Computed values

Formula	Symmetry	Case	Method	Remark	Result
gas-phase dissociative ionization e⁻ + AlH(OEt) → Al(OEt) + H⁺ + 2 e⁻	-	-	r²SCAN-D4//ωB97X-D3(BJ)	not checked against measurements	thermodynamic threshold energy at 0 K 15.27 eV
amorphous InGaZnO4 of low density (5.24 g/cm³)	-	O atom (bonded to 1 In, 1 Ga and 1 Zn; 2.99 Å from the defect) at an O vacancy (charge +2; the missing O was bonded to 2 In, 1 Ga and 1 Zn; nearest metals Zn at 1.9 Å, Ga at 2.0 Å, In at 2.3 Å, In at 3.1 Å and In at 3.6 Å)	HSE06 on r²SCAN geometries	such values missed their lab check; a learned potential made the glass; includes a lasting rearrangement of the glass	¹⁷O NMR quadrupolar coupling parameter C_Q 5.58 MHz
substrate-free ZrO$_{2}$ film 5 cation layers thick, cut parallel to the (101) plane of the tetragonal P42/nmc crystal	-	top and bottom surfaces each with 2 H$_{2}$O added per 45 Å², Miller indices of the 3.6 × 3.6 × 5.2 Å cell	r²SCAN+rVV10	the same calculation in HSE06 missed its lab check; sensitive to the arrangement of H; the k-mesh can miss a band edge	ionisation energy I from bulk E$_{v}$ (mean of top and bottom faces) 6.97 eV
In-Zn-O in the amorphous phase (In:Zn at. ratio 1:1)	-	In atom (bonded to 5 O; 3.82 Å from the defect) at an O vacancy (charge +2; the missing O was bonded to 3 In and 2 Zn; nearest metals In at 2.0 Å, In at 2.4 Å, Zn at 2.5 Å, Zn at 2.7 Å and In at 2.7 Å)	LAK on r²SCAN geometries	such values missed their lab check, which had only other elements; a learned potential made the glass	quadrupole coupling constant C_Q of ¹¹⁵In -440 MHz
elementary step CH$_{3}$C(CH$_{2}$)NCCH$_{3}$* + * → CH$_{3}$C(CH)NCCH$_{3}$* + H* on CoSi$_{2}$(111) with Si termination	-	-	rev-vdW-DF2	this method missed its lab check	energy barrier for the surface reaction from the adsorbed initial state 0.36 eV
monoclinic HfO$_{2}$	-	Os substituting for Hf (OsHf), net magnetization 0 μB (q = -2), 1 μB (q = -3)	HISS	a lower electronic state was found; one charge is never the lowest (negative U); one vibration describes it poorly; such values missed their lab check	S (q = -2, from the q = -3 geometry) 100; effective phonon energy ħΩ in charge state -2, along the -2/-3 configuration coordinate 21 meV; effective phonon energy ħΩ in charge state -3, along the -2/-3 configuration coordinate 20 meV
uncovered (0001) face of ruthenium	-	O atom (bonded to C, and to Ru of the surface) of intact adsorbed tBuCOOH, surface coverage 0.99 nm⁻²	RPBE ΔSCF on r²SCAN+rVV10 geometries	not checked against measurements	core-level O 1s binding-energy shift (relative to O bonded to C in gaseous tBuCOOH, after adding the adsorbate-free surface's work function) -0.77 eV
[Co(NO$_{2}$)(H$_{2}$O)$_{4}$]⁺ cation in water	-	distorted octahedral, quartet, ligand bound by 2 O; ligand, in any protonation state: nitrite	B3LYP-D4/C-PCM with no outer waters	-	d(O–H) of the most positively charged hydrogen 0.971 angstrom; zero-point energy 285.7 kJ/mol; ligancy of Co 6
Al_4 cluster on the clean Ta-terminated θ-TaN(0001) surface	-	unreacted adsorbed state	DFT (PBEsol)	the same calculation in r2SCAN+rVV10 missed its lab check; a larger cell may hold a lower, longer shape	energy of the heaped or upright form less the flat-lying form 1.65 eV
the gas-phase dissociation ZnMe(CH2Ph)⁻ → ZnMe⁻ + CH2Ph	-	-	ωB97M-V//ωB97X-D3(BJ)	not checked against measurements; the ion is at best metastable	0 K dissociation energy 1.60 eV
bixbyite In$_{2}$O$_{3}$	Ia$\bar{3}$	O self-interstitial ($\mathrm{O_{i}}$), ground-state configuration in each charge state	DD-r²SCAN	not checked against measurements	lowest eigenvalue of the elastic dipole tensor in charge state 0 (positive for lattice expansion) 6.0 eV; intermediate eigenvalue of the elastic dipole tensor in charge state 0 (positive for lattice expansion) 8.3 eV; highest principal component of the elastic dipole tensor, P$_{max}$ (charge state 0, positive for expansion of the host) 12.9 eV
Nb on Mo's site beside an adatom of H in free-standing monolayer 2H-MoS2	-	-	rev-vdW-DF2	the same atoms are lower as another defect; such values missed their lab check	trap level E$_{t}$ − E$_{v}$ (0/1−) 1.96 eV; trap depth E$_{c}$ − E$_{t}$ (0/1−) -0.24 eV; ε(0/-1) − E$_{vac}$ -4.20 eV
first transition state (TS1) for HF$_{2}$⁻ attack on In(OH)F(H$_{2}$O)-OIn(OH)$_{2}$(H$_{2}$O) (a cluster representing In$_{2}$O$_{3}$) leading to In–O bond rupture in water	-	3 further explicit waters, etchant at 1 mol/L, a path on which the metal first binds the new group; at this point: In-F forms and In-O breaks	B3LYP-D4/C-PCM	-	In-O bond distance (bond to the leaving group) 2.139 angstrom; magnitude of the unstable-mode frequency 127 cm^-1; In-F distance (forming bond) 2.582 angstrom; angle between the forming bond and the leaving-group bond 82 °
tetragonal TiSrO$_{3}$	-	Ti vacancy (VTi), charge -3, spin 1/2, about C1 symmetry, nucleus: O with 2 Ti at 1.88 to 2.05 Å and 2 Sr at 2.58 to 2.60 Å, 2.79 Å from the atom with the most spin	DD-PBE0 on HSE06 geometries	this charge is never the stable one; some of the distortion may be the host's own	¹⁷O Fermi contact term -2.43 MHz; ¹⁷O anisotropic HFCC A$_{aniso}$ (A∥ = A$_{iso}$ + 2A_aniso) -3.28 MHz; nuclear quadrupole coupling constant of ¹⁷O -1.38 MHz; spin density integrated over the atom's Voronoi cell 0.016 electrons
gas-phase dissociative ionization e⁻ + MoO(NMe2) → MoO⁺ + NMe2 + 2 e⁻	-	-	r²SCAN-D4//ωB97X-D3(BJ)	not checked against measurements; a ground state's spin is unsure	thermodynamic threshold energy at 0 K 11.18 eV
lithium titanium sulfide LiTi$_{3}$S$_{6}$	P$\bar{3}$m1	after r2SCAN structural relaxation	LAK + Boltzmann transport with a constant mean free path	not checked against measurements; without dispersion, so weakly bound layers or chains may lie too far apart	orbital contribution to the transverse MR ratio (3-axis avg., B·λ = 100 T·nm) 1.5 %; orbital contribution to the transverse MR ratio (3-axis avg., B·λ = 1000 T·nm) 72 %; orbital magnetoresistance with field parallel to current (average of three axes, B times mean free path = 100 T nm) 0.56 %; orbital magnetoresistance with field parallel to current (average of three axes, B times mean free path = 1000 T nm) 36 %